crystal	symmetry	case	method	result
monoclinic BaGdF5	C2/c	at 300 K	r2SCAN meta-GGA	lattice thermal conductivity 2.0 W/(m·K); kL (no isotope scattering) 2.0 W/(m·K); κL at 100 nm grain size 1.7 W/(m·K); lattice contribution to the thermal diffusivity 0.83 mm²/s; volumetric heat capacity at constant volume 2.42 MJ/(m³ K); heat-capacity-weighted anharmonic linewidth (% of frequency) 4.0
hexagonal Ga(IO3)3	P63	at 300 K	r2SCAN meta-GGA	lattice contribution to the thermal conductivity parallel to a 1.8 W/(m·K); κph ∥ b 1.8 W/(m·K); lattice part of the thermal conductivity along c 1.8 W/(m·K)
orthorhombic BaMgZnS3	Cmcm	at 300 K	r2SCAN meta-GGA	lattice contribution to the thermal conductivity parallel to a 2.6 W/(m·K); κph ∥ b 1.7 W/(m·K); lattice part of the thermal conductivity along c 1.3 W/(m·K)
triclinic SrZnNi(PO4)2	P-1	at 600 K	r2SCAN+U	lattice contribution to the thermal conductivity parallel to a 1.8 W/(m·K); κph ∥ b 1.5 W/(m·K); lattice part of the thermal conductivity along c 1.5 W/(m·K)
tetragonal AgCd2GaS4	I-42m	at 300 K	r2SCAN meta-GGA	lattice contribution to the thermal conductivity parallel to a 2.3 W/(m·K); κph ∥ b 2.3 W/(m·K); lattice part of the thermal conductivity along c 2.2 W/(m·K)
tetragonal BeSe	P42/mnm	at 300 K	r2SCAN meta-GGA	lattice thermal conductivity 39 W/(m·K); kL (no isotope scattering) 51 W/(m·K); κL at 100 nm grain size 18 W/(m·K); lattice contribution to the thermal diffusivity 21 mm²/s; volumetric heat capacity at constant volume 1.85 MJ/(m³ K); heat-capacity-weighted anharmonic linewidth (% of frequency) 0.46
monoclinic AgCr3O8	C2/m	at 300 K	r2SCAN+U	lattice thermal conductivity 2.7 W/(m·K); kL (no isotope scattering) 2.7 W/(m·K); κL at 100 nm grain size 2.3 W/(m·K); lattice contribution to the thermal diffusivity 1.2 mm²/s; volumetric heat capacity at constant volume 2.27 MJ/(m³ K); heat-capacity-weighted anharmonic linewidth (% of frequency) 2.7
Ba5PtSe4	I4/mmm	at 300 K	r2SCAN+rVV10	lattice thermal conductivity 4.0 W/(m·K); kL (no isotope scattering) 4.0 W/(m·K); κL at 100 nm grain size 2.9 W/(m·K); lattice contribution to the thermal diffusivity 3.5 mm²/s; volumetric heat capacity at constant volume 1.15 MJ/(m³ K); heat-capacity-weighted anharmonic linewidth (% of frequency) 1.2
hexagonal Ba2CrNbO6	P63/mmc	at 600 K	r2SCAN+U	lattice contribution to the thermal conductivity parallel to a 2.8 W/(m·K); κph ∥ b 2.8 W/(m·K); lattice part of the thermal conductivity along c 2.7 W/(m·K)
tetragonal ZnMn2O4	I41/amd	at 300 K	r2SCAN+U	lattice thermal conductivity 20 W/(m·K); kL (no isotope scattering) 20 W/(m·K); κL at 100 nm grain size 9.5 W/(m·K); lattice contribution to the thermal diffusivity 6.7 mm²/s; volumetric heat capacity at constant volume 2.92 MJ/(m³ K); heat-capacity-weighted anharmonic linewidth (% of frequency) 1.4
hexagonal Gd3MnAlS7	P63	at 300 K	r2SCAN meta-GGA	lattice contribution to the thermal conductivity parallel to a 1.5 W/(m·K); κph ∥ b 1.5 W/(m·K); lattice part of the thermal conductivity along c 2.3 W/(m·K)
orthorhombic Na2CaVO(PO4)2	Pnma	at 600 K	r2SCAN+U	lattice thermal conductivity 1.6 W/(m·K); kL (no isotope scattering) 1.6 W/(m·K); κL at 100 nm grain size 1.6 W/(m·K); lattice contribution to the thermal diffusivity 0.52 mm²/s; volumetric heat capacity at constant volume 3.16 MJ/(m³ K); heat-capacity-weighted anharmonic linewidth (% of frequency) 5.6